Computed values

The 197Au Mössbauer spectrum of Sr2Au4In2Ga (I4/mmm) was studied in DFT-r2SCAN, where its gold quadrupole splitting Δ equals -2.42 mm/s, its principal EFG component Vzz at the Au site equals -22.3 ×10²¹ V/m² and its (Vxx − Vyy)/Vzz at the Au site equals 0.37.

Within DFT-r2SCAN, the 197Au nuclear gamma resonance (NGR) spectrum of AuPd14Y (No. 123) is found to have a gold quadrupole splitting Δ of 0.16 mm/s, a principal EFG component Vzz at the Au site of 1.51 ×10²¹ V/m² and a (Vxx − Vyy)/Vzz at the Au site of 0.00.

Within DFT-r2SCAN, the 193Ir nuclear gamma resonance (NGR) spectrum of IrLa3Sn (No. 62) is found to have an iridium quadrupole splitting Δ of 4.74 mm/s, a principal EFG component Vzz at the Ir site of 30.5 ×10²¹ V/m² and a (Vxx − Vyy)/Vzz at the Ir site of 0.21.

Within DFT-r2SCAN, the 193Ir nuclear gamma resonance (NGR) spectrum of Ba5Ir2O10 (No. 20) is found to have an iridium quadrupole splitting Δ of 4.83 mm/s, a principal EFG component Vzz at the Ir site of 31.2 ×10²¹ V/m² and a (Vxx − Vyy)/Vzz at the Ir site of 0.18.

The 193Ir nuclear gamma resonance (NGR) spectrum of IrNaO6Rb3 (No. 167) was studied in DFT-r2SCAN, where its iridium quadrupole splitting Δ equals -5.27 mm/s, its principal EFG component Vzz at the Ir site equals -34.2 ×10²¹ V/m² and its (Vxx − Vyy)/Vzz at the Ir site equals 0.01.

The 197Au Mössbauer spectrum of GdAu (Pm-3m) was studied in DFT-r2SCAN, where its gold quadrupole splitting Δ equals -0.04 mm/s, its principal EFG component Vzz at the Au site equals -0.34 ×10²¹ V/m² and its (Vxx − Vyy)/Vzz at the Au site equals 0.00.

Within DFT-r2SCAN, the 193Ir nuclear gamma resonance (NGR) spectrum of AgBa2CIr (No. 123) is found to have an iridium quadrupole splitting Δ of -14.08 mm/s, a principal EFG component Vzz at the Ir site of -91.3 ×10²¹ V/m² and a (Vxx − Vyy)/Vzz at the Ir site of 0.00.

The 197Au nuclear gamma resonance (NGR) spectrum of AgAu4Sr (No. 216) was studied in DFT-r2SCAN, where its gold quadrupole splitting Δ equals -2.88 mm/s, its principal EFG component Vzz at the Au site equals -27.2 ×10²¹ V/m² and its (Vxx − Vyy)/Vzz at the Au site equals 0.00.

The 193Ir Mössbauer spectrum of Mg2Ir2Si (P4/mbm) was studied in DFT-r2SCAN, where its iridium quadrupole splitting Δ equals -1.65 mm/s, its principal EFG component Vzz at the Ir site equals -10.7 ×10²¹ V/m² and its (Vxx − Vyy)/Vzz at the Ir site equals 0.11.

The 193Ir Mössbauer spectrum of VFe4Ir (C2/m) was studied in DFT-r2SCAN, where its iridium quadrupole splitting Δ equals 0.65 mm/s, its principal EFG component Vzz at the Ir site equals 3.80 ×10²¹ V/m² and its (Vxx − Vyy)/Vzz at the Ir site equals 0.83.

The 197Au Mössbauer spectrum of YAgAu2Al2 (P-3m1) was studied in DFT-r2SCAN, where its gold quadrupole splitting Δ equals 1.15 mm/s, its principal EFG component Vzz at the Au site equals 10.8 ×10²¹ V/m² and its (Vxx − Vyy)/Vzz at the Au site equals 0.00.

The 193Ir Mössbauer spectrum of Ba8IrAu2Zn (P2/m) was studied in DFT-r2SCAN, where its iridium quadrupole splitting Δ equals -0.45 mm/s, its principal EFG component Vzz at the Ir site equals -2.67 ×10²¹ V/m² and its (Vxx − Vyy)/Vzz at the Ir site equals 0.78.

Within DFT-r2SCAN, the 197Au Mössbauer spectrum of SrCaPtAu (Amm2) is found to have a gold quadrupole splitting Δ of 2.22 mm/s, a principal EFG component Vzz at the Au site of 20.9 ×10²¹ V/m² and a (Vxx − Vyy)/Vzz at the Au site of 0.04.

The 193Ir nuclear gamma resonance (NGR) spectrum of Al8Ir2W (No. 71) was studied in DFT-r2SCAN, where its iridium quadrupole splitting Δ equals 2.89 mm/s, its principal EFG component Vzz at the Ir site equals 16.3 ×10²¹ V/m² and its (Vxx − Vyy)/Vzz at the Ir site equals 0.98.

The 193Ir Mössbauer spectrum of CoIrPt (I4mm) was studied in DFT-r2SCAN, where its iridium quadrupole splitting Δ equals 0.70 mm/s, its principal EFG component Vzz at the Ir site equals 4.57 ×10²¹ V/m² and its (Vxx − Vyy)/Vzz at the Ir site equals 0.00.

Within DFT-r2SCAN, the 197Au nuclear gamma resonance (NGR) spectrum of AuBa2In (No. 11) is found to have a gold quadrupole splitting Δ of -4.50 mm/s, a principal EFG component Vzz at the Au site of -42.1 ×10²¹ V/m² and a (Vxx − Vyy)/Vzz at the Au site of 0.22.

Within DFT-r2SCAN, the 193Ir nuclear gamma resonance (NGR) spectrum of Ga3Ir2Sr4 (No. 12) is found to have an iridium quadrupole splitting Δ of 3.12 mm/s, a principal EFG component Vzz at the Ir site of 17.6 ×10²¹ V/m² and a (Vxx − Vyy)/Vzz at the Ir site of 0.98.

The 193Ir nuclear gamma resonance (NGR) spectrum of AsIr3La8Te4 (No. 166) was studied in r2SCAN+rVV10, where its iridium quadrupole splitting Δ equals -1.93 mm/s, its principal EFG component Vzz at the Ir site equals -12.2 ×10²¹ V/m² and its (Vxx − Vyy)/Vzz at the Ir site equals 0.42.

Within DFT-r2SCAN, the 197Au nuclear gamma resonance (NGR) spectrum of Au4Ga4Rb (No. 87) is found to have a gold quadrupole splitting Δ of 3.62 mm/s, a principal EFG component Vzz at the Au site of 34.1 ×10²¹ V/m² and a (Vxx − Vyy)/Vzz at the Au site of 0.11.

The 197Au Mössbauer spectrum of PtAgAu (P3m1) was studied in DFT-r2SCAN, where its gold quadrupole splitting Δ equals 0.13 mm/s, its principal EFG component Vzz at the Au site equals 1.26 ×10²¹ V/m² and its (Vxx − Vyy)/Vzz at the Au site equals 0.00.

The 193Ir nuclear gamma resonance (NGR) spectrum of Ca2Ir3Nb (No. 194) was studied in DFT-r2SCAN, where its iridium quadrupole splitting Δ equals 5.08 mm/s, its principal EFG component Vzz at the Ir site equals 32.6 ×10²¹ V/m² and its (Vxx − Vyy)/Vzz at the Ir site equals 0.27.

The 197Au nuclear gamma resonance (NGR) spectrum of AuNa4Tl (No. 69) was studied in DFT-r2SCAN, where its gold quadrupole splitting Δ equals -3.85 mm/s, its principal EFG component Vzz at the Au site equals -36.3 ×10²¹ V/m² and its (Vxx − Vyy)/Vzz at the Au site equals 0.03.

The 197Au nuclear gamma resonance (NGR) spectrum of AlAuCu (No. 40) was studied in DFT-r2SCAN, where its gold quadrupole splitting Δ equals -2.07 mm/s, its principal EFG component Vzz at the Au site equals -19.5 ×10²¹ V/m² and its (Vxx − Vyy)/Vzz at the Au site equals 0.02.

The 193Ir nuclear gamma resonance (NGR) spectrum of IrRhSr2 (No. 38) was studied in DFT-r2SCAN, where its iridium quadrupole splitting Δ equals 0.85 mm/s, its principal EFG component Vzz at the Ir site equals 4.95 ×10²¹ V/m² and its (Vxx − Vyy)/Vzz at the Ir site equals 0.87.

The 197Au nuclear gamma resonance (NGR) spectrum of Au2Pd3Pt2 (No. 2) was studied in DFT-r2SCAN, where its gold quadrupole splitting Δ equals -0.19 mm/s, its principal EFG component Vzz at the Au site equals -1.81 ×10²¹ V/m² and its (Vxx − Vyy)/Vzz at the Au site equals 0.25.

The 197Au nuclear gamma resonance (NGR) spectrum of AuF5Hg (No. 2) was studied in r2SCAN+rVV10, where its gold quadrupole splitting Δ equals -1.66 mm/s, its principal EFG component Vzz at the Au site equals -15.0 ×10²¹ V/m² and its (Vxx − Vyy)/Vzz at the Au site equals 0.54.

The 197Au nuclear gamma resonance (NGR) spectrum of AuPd4Rh (No. 12) was studied in DFT-r2SCAN, where its gold quadrupole splitting Δ equals -0.13 mm/s, its principal EFG component Vzz at the Au site equals -1.25 ×10²¹ V/m² and its (Vxx − Vyy)/Vzz at the Au site equals 0.07.

Within DFT-r2SCAN, the 197Au Mössbauer spectrum of Y2AuGe (Amm2) is found to have a gold quadrupole splitting Δ of -1.17 mm/s, a principal EFG component Vzz at the Au site of -10.6 ×10²¹ V/m² and a (Vxx − Vyy)/Vzz at the Au site of 0.51.

Within DFT-r2SCAN, the 193Ir nuclear gamma resonance (NGR) spectrum of Al3AuHf3Ir2 (No. 189) is found to have an iridium quadrupole splitting Δ of 6.83 mm/s, a principal EFG component Vzz at the Ir site of 44.3 ×10²¹ V/m² and a (Vxx − Vyy)/Vzz at the Ir site of 0.00.

Within DFT-r2SCAN, the 193Ir nuclear gamma resonance (NGR) spectrum of CrIr2Ni (No. 139) is found to have an iridium quadrupole splitting Δ of 2.10 mm/s, a principal EFG component Vzz at the Ir site of 13.6 ×10²¹ V/m² and a (Vxx − Vyy)/Vzz at the Ir site of 0.00.

Within DFT-r2SCAN, the 197Au Mössbauer spectrum of Ca6Ag2AuN (P21/c) is found to have a gold quadrupole splitting Δ of -0.29 mm/s, a principal EFG component Vzz at the Au site of -2.43 ×10²¹ V/m² and a (Vxx − Vyy)/Vzz at the Au site of 0.83.

Within DFT-r2SCAN, the 197Au Mössbauer spectrum of La3Au2Sn2 (C2/m) is found to have a gold quadrupole splitting Δ of 3.30 mm/s, a principal EFG component Vzz at the Au site of 30.5 ×10²¹ V/m² and a (Vxx − Vyy)/Vzz at the Au site of 0.35.